Formula, Symmetry, Case, Theory, Remark, Result
orthorhombic Si₇C₉, "Pmm2, #25", at p = 0.5 GPa, DFT (LDA), -, DOS near E_F (about ±0.4 eV) 0.064 states/eV per atom
trigonal HfTi₄Se₁₀, "P3̄m1, #164", "+1.6% (0001) biaxial strain, out-of-plane dimension fixed", PBE+D3(BJ), "doubtful: the average over energy may be far from the value at the Fermi level itself, and can even change the other way", DOS near E_F (about ±0.4 eV) 0.292 states/eV per atom
Mo3IrO8, R-3, -1.6% biaxial strain in the (0001) plane, DFT (LDA), -, DOS near E_F (about ±0.4 eV) 0.604 states/eV per atom; spin polarization near the Fermi level 16.67 %; highest spin magnetic moment among all atomic sites 0.927 Bohr magnetons
orthorhombic Fe₂SSe, "I2₁2₁2₁, #24", at the lattice parameters of Mn₂SSe, DFT-PBE, doubtful, DOS near E_F (about ±0.4 eV) 1.359 states/eV per atom
orthorhombic AlB₅P₆, "Amm2, #38", -, GFN1-xTB (tight binding), -, DOS near E_F (about ±0.4 eV) 0.097 states/eV per atom
trigonal Al₃B₃N₅P, "P3m1, #156", -, r2SCAN+rVV10, -, DOS near E_F (about ±0.4 eV) 0.059 states/eV per atom
trigonal CuNiSe₂, "P3m1, #156", -1% (0001) biaxial strain, DFT-r2SCAN, -, DOS near E_F (about ±0.4 eV) 0.518 states/eV per atom; strain energy per atom 2.150 meV atom⁻¹; mean in-plane normal stress in the tension-positive convention -1.656 GPa
NbWMo2S8, Cm, +1.2% uniaxial strain along [010], GFN1-xTB (tight binding), "doubtful: the average over energy may be far from the value at the Fermi level itself, and can even change the other way", DOS near E_F (about ±0.4 eV) 0.362 states/eV per atom